Computed values

compound, space group, case, functional, remark, result
Nb₃Pd, "Cmmm, No. 65", -, r²SCAN, -, "near-Fermi-level density of states (DOS, window half-width ≈ 0.2 eV) 0.826 states/eV per atom; mean Fermi velocity ⟨v_F⟩ 4.744 10⁵ m/s"
CaPdCd, Pnma, "(001) surface, 8.4 Å film", r²SCAN, doubtful, "near-Fermi-level density of states (DOS, window half-width ≈ 0.2 eV) 0.518 states/eV per atom"
Pt2Pd3Cu, P4/mmm, -, vdW-DF3-opt2, -, "near-Fermi-level density of states (DOS, window half-width ≈ 0.2 eV) 1.577 states/eV per atom"
Zr₈Au, "I4/mmm, No. 139", "(100) surface plane, slab thickness = 19.1 Å", GGA-PBEsol, -, "near-Fermi-level density of states (DOS, window half-width ≈ 0.2 eV) 1.310 states/eV per atom"
Pd3In, Pmmn, "(100) surface, 6.9 Å film", mBEEF, -, "near-Fermi-level density of states (DOS, window half-width ≈ 0.2 eV) 0.433 states/eV per atom"
CoGaGe, "F4̄3m, No. 216", "(110) surface plane, slab thickness = 11.8 Å", BEEF-vdW, -, "near-Fermi-level density of states (DOS, window half-width ≈ 0.2 eV) 0.692 states/eV per atom"
LaAgGa₂Al, "I4̄m2, No. 119", "(100) surface plane, slab thickness = 4.3 Å", r²SCAN, -, "near-Fermi-level density of states (DOS, window half-width ≈ 0.2 eV) 0.492 states/eV per atom"
TiMo₃, "P2₁/m, No. 11", -, LDA, -, "near-Fermi-level density of states (DOS, window half-width ≈ 0.2 eV) 0.641 states/eV per atom"
Sr₂Pt₃Zn₆, "P6̄2m, No. 189", "(101̄0) surface plane, slab thickness = 13.3 Å", GGA-PBEsol, -, "near-Fermi-level density of states (DOS, window half-width ≈ 0.2 eV) 0.417 states/eV per atom"
Y4AgZn, P4/mmm, "(101) surface, 10.2 Å film", HSE, -, "near-Fermi-level density of states (DOS, window half-width ≈ 0.2 eV) 0.983 states/eV per atom"
CaLa₂Te₃, "P3̄m1, No. 164", "(101̄0) surface plane, slab thickness = 3.9 Å", HSE, -, "near-Fermi-level density of states (DOS, window half-width ≈ 0.2 eV) 0.949 states/eV per atom"
UPAs, "P4/nmm, No. 129", -, PBEsol+SOC, -, "near-Fermi-level density of states (DOS, window half-width ≈ 0.2 eV) 1.680 states/eV per atom; maximum spin magnetic moment on a single atom 0.907 Bohr magnetons; maximum absolute site-resolved orbital moment m_orb 1.282 Bohr magnetons"
Rh2NiAl, Fm-3m, "(110) surface, 4.2 Å film", r²SCAN, -, "near-Fermi-level density of states (DOS, window half-width ≈ 0.2 eV) 0.626 states/eV per atom; spin polarization around the Fermi energy -54.54 %; maximum spin magnetic moment on a single atom 1.147 Bohr magnetons"
Hf₄GaAsN₂, "P6̄m2, No. 187", "(112̄0) surface plane, slab thickness = 8.2 Å", MVS, -, "near-Fermi-level density of states (DOS, window half-width ≈ 0.2 eV) 0.452 states/eV per atom"
MoPt₃, "Pmmm, No. 47", "(110) surface plane, slab thickness = 9.0 Å", r2SCAN+SOC, -, "near-Fermi-level density of states (DOS, window half-width ≈ 0.2 eV) 0.886 states/eV per atom"
CaZr₅N₆, "C2/m, No. 12", "(010) surface plane, slab thickness = 4.9 Å", LDA, doubtful, "near-Fermi-level density of states (DOS, window half-width ≈ 0.2 eV) 0.413 states/eV per atom"
RuPdGa₂, "Fm3̄m, No. 225", "(110) surface plane, slab thickness = 4.3 Å", r²SCAN, -, "near-Fermi-level density of states (DOS, window half-width ≈ 0.2 eV) 0.544 states/eV per atom"
SrLa₂Ag, "P4mm, No. 99", "(110) surface plane, slab thickness = 8.0 Å", v2-sregTM, -, "near-Fermi-level density of states (DOS, window half-width ≈ 0.2 eV) 1.257 states/eV per atom"
Sc₅Ru₄Rh, "P4/mmm, No. 123", "(110) surface plane, slab thickness = 9.0 Å", GGA-PBEsol, -, "near-Fermi-level density of states (DOS, window half-width ≈ 0.2 eV) 0.916 states/eV per atom"
Hf₂VPt, "P4/mmm, No. 123", -, r²SCAN, -, "near-Fermi-level density of states (DOS, window half-width ≈ 0.2 eV) 1.009 states/eV per atom; mean Fermi velocity ⟨v_F⟩ 3.686 10⁵ m/s"
NiCu4, I4/m, "(110) surface, 11.9 Å film", r2SCAN+rVV10, -, "near-Fermi-level density of states (DOS, window half-width ≈ 0.2 eV) 0.406 states/eV per atom"
FrCuAs, C2/m, -, r2SCAN+SOC, -, "near-Fermi-level density of states (DOS, window half-width ≈ 0.2 eV) 0.618 states/eV per atom"
BaPtAuBi2, P21/m, "(010) surface, 9.8 Å film", r2SCAN+SOC, -, "near-Fermi-level density of states (DOS, window half-width ≈ 0.2 eV) 0.427 states/eV per atom"
InNiBi, "F4̄3m, No. 216", "(110) surface plane, slab thickness = 9.0 Å", GGA-PBEsol, -, "near-Fermi-level density of states (DOS, window half-width ≈ 0.2 eV) 0.390 states/eV per atom"
CuNb₂Se₆, "C2/m, No. 12", -, optB88-vdW, -, "near-Fermi-level density of states (DOS, window half-width ≈ 0.2 eV) 0.362 states/eV per atom"
Ru₂PtAg, "R3m, No. 160", -, BEEF-vdW, -, "near-Fermi-level density of states (DOS, window half-width ≈ 0.2 eV) 0.883 states/eV per atom; mean Fermi velocity ⟨v_F⟩ 4.730 10⁵ m/s"
Sc2MnGe2, P4/mbm, "(100) surface, 6.5 Å film", r²SCAN, not the ground state, "near-Fermi-level density of states (DOS, window half-width ≈ 0.2 eV) 0.655 states/eV per atom; maximum spin magnetic moment on a single atom 4.207 Bohr magnetons"
BaPtGa₃, "I4mm, No. 107", -, optB88-vdW, -, "near-Fermi-level density of states (DOS, window half-width ≈ 0.2 eV) 0.489 states/eV per atom"
La6PS5, C2/m, "(010) surface, 12.4 Å film", r2SCAN+SOC, doubtful, "near-Fermi-level density of states (DOS, window half-width ≈ 0.2 eV) 0.406 states/eV per atom"
Ca₂Rh, "I4/mcm, No. 140", "(100) surface plane, slab thickness = 10.4 Å", GGA-PBEsol, -, "near-Fermi-level density of states (DOS, window half-width ≈ 0.2 eV) 0.548 states/eV per atom"
PtGaSi, -, "slab cut parallel to the (101) plane, roughly 10 angstroms thick, using the ordered phase's crystallographic axes, outermost gallium atoms replaced by aluminum", GGA-PBEsol, doubtful, "near-Fermi-level density of states (DOS, window half-width ≈ 0.2 eV) 0.464 states/eV per atom"
YNiGe₂, "Cmcm, No. 63", "(100) surface plane, slab thickness = 6.1 Å", HSE03, -, "near-Fermi-level density of states (DOS, window half-width ≈ 0.2 eV) 0.700 states/eV per atom"